Calculated properties

NbVF$_{6}$ [P$\bar{1}$] by r2SCAN+U -> average phonon frequency of the Nb atoms 251 cm^-1, average phonon frequency of the V atoms 267 cm^-1, average phonon frequency of the F atoms 279 cm^-1
CrO$_{2}$F$_{2}$ [P2$_{1}$/c] by r2SCAN+rVV10 -> average phonon frequency of the Cr atoms 405 cm^-1, average phonon frequency of the O atoms 458 cm^-1, average phonon frequency of the F atoms 337 cm^-1
HgGa$_{4}$P$_{4}$Se [R3m] by r2SCAN -> average phonon frequency of the Hg atoms 65 cm^-1, average phonon frequency of the Ga atoms 177 cm^-1, average phonon frequency of the P atoms 312 cm^-1, average phonon frequency of the Se atoms 154 cm^-1
LaCoGe$_{2}$ [Cmcm] by r2SCAN -> average phonon frequency of the La atoms 111 cm^-1, average phonon frequency of the Co atoms 178 cm^-1, average phonon frequency of the Ge atoms 153 cm^-1